First-principles data

At the r2SCAN with spin–orbit coupling level, hole-type charge carriers in Ba1 N2 Ti1 (space group P4/nmm, no. 129) (remark: The undoped crystal's own electrons and holes change the coefficient by 10 μV/K or more up to 10¹⁸ per cm³ at 900 K, and the second set's often at heavier doping and lower temperature too. Those values hang on the gap, and on giving electrons and holes the same relaxation time. r2SCAN usually makes a gap too narrow. HSE06 gives these bands a gap of 1.74 eV) shows a thermoelectric power (TEP) at 900 K with doping of 1e+18 per cubic centimetre of 334 uV/K, a thermoelectric power (TEP) at 900 K with doping of 1e+19 per cubic centimetre of 569 uV/K, a thermoelectric power (TEP) at 900 K with doping of 1e+20 per cubic centimetre of 379 uV/K and a thermoelectric power (TEP) at 900 K with doping of 1e+21 per cubic centimetre of 185 uV/K.
At the r2SCAN meta-GGA level, B1 F4 Tl1 (space group Pnma, no. 62) shows an electron polaron coupling constant α of 7.64, a Fröhlich electron-phonon coupling parameter for holes of 17.2 and an effective LO phonon energy ħω_LO of 24 meV.
According to r2SCAN+U, Fe2 O5 Rb4 (space group C2/c, no. 15) has a constant-volume specific heat capacity at 298 K of 0.444 J/(g K).
At the r2SCAN+U level, Ni1 O3 Si1 (space group C2/c, no. 15) (evaluated at temperature T = 300 K) shows a median free path of the heat carriers of 18 nm, a median group velocity of heat-carrying phonons of 3.5 km s⁻¹ and a τ_median of heat-conducting phonons of 5.1 ps.
At the r2SCAN meta-GGA level, Hf1 Mg1 N2 (space group R-3m, no. 166) shows an optical dielectric constant of 7.18, a lattice contribution to the permittivity ε_latt of 36.1, an optical refractive index of 2.68, a n_max − n_min of 0.383, a reflectivity below the band gap of 0.208 and an electronic polarisability of 7.21 Å³ per formula unit.
According to r2SCAN with spin–orbit coupling, hole-type charge carriers in Ge1 Nb2 O6 (space group C2/c, no. 15) has a max. power factor/τ (T = 300 K) of 10 ×10¹⁰ W/(m K² s), a max. power factor/τ (T = 600 K) of 16 ×10¹⁰ W/(m K² s) and a max. power factor/τ (T = 900 K) of 18 ×10¹⁰ W/(m K² s).
At the r2SCAN with spin–orbit coupling level, hole-type charge carriers in C6H6CdN4O4 (space group P-1, no. 2) (remark: The holes are so heavy that they may hop rather than move in bands, which the calculation assumes) shows a thermoelectric power (TEP) at 600 K with doping of 1e+18 per cubic centimetre of 728 uV/K, a thermoelectric power (TEP) at 600 K with doping of 1e+19 per cubic centimetre of 530 uV/K, a thermoelectric power (TEP) at 600 K with doping of 1e+20 per cubic centimetre of 331 uV/K and a thermoelectric power (TEP) at 600 K with doping of 1e+21 per cubic centimetre of 126 uV/K.
At the r2SCAN meta-GGA level, Ga1 N1 Zr3 (space group Cmcm, no. 63) shows a superconducting pairing gap of 0.059 meV, a London penetration depth λL of 61 nm, a superconducting coherence length of 1100 nm, a Sommerfeld constant γ including the electron-phonon factor (1 + λ) of 8.5 mJ/(K² mol of formula units), a density of states at the Fermi level for both spins of 0.52 per eV per atom and a Drude plasma energy of 3.8 eV.
According to r2SCAN+U, Fe(SeO4)F (space group C2/c) (at 600 K) has a median free path of the heat carriers of 3.7 nm, a median group velocity of heat-carrying phonons of 2.8 km s⁻¹ and a τ_median of heat-conducting phonons of 1.4 ps.
According to r2SCAN with spin–orbit coupling, Ba1 Ge1 Pt1 (space group P2_13, no. 198) (remark: The undoped crystal's own electrons and holes change the coefficient by 10 μV/K or more up to 10²¹ per cm³ at 300 K, up to 10²¹ at 600 K and up to 10²¹ at 900 K, and the second set's often at heavier doping and lower temperature too. Those values hang on the overlap, and on giving electrons and holes the same relaxation time. HSE06 gives these bands no gap) has an intrinsic electrical conductivity divided by the relaxation time at room temperature of 110 ×10¹⁸ per Ω m s, an intrinsic electrical conductivity divided by the relaxation time at 600 K of 110 ×10¹⁸ per Ω m s and an intrinsic electrical conductivity divided by the relaxation time at 900 K of 110 ×10¹⁸ per Ω m s.
According to r2SCAN meta-GGA, Cs2Al2O(PO4)2 (space group P-1) has a static dielectric constant of 6.2.
According to HSE06 with spin–orbit coupling, As2 Se1 Te2 (space group R-3m, no. 166) has an undoped a-axis Seebeck coefficient at 600 K of -245 uV/K, an undoped a-axis Seebeck coefficient at 900 K of -157 uV/K, a c-axis Seebeck coefficient αc (undoped, T = 600 K) of 338 uV/K and a c-axis Seebeck coefficient αc (undoped, T = 900 K) of 186 uV/K.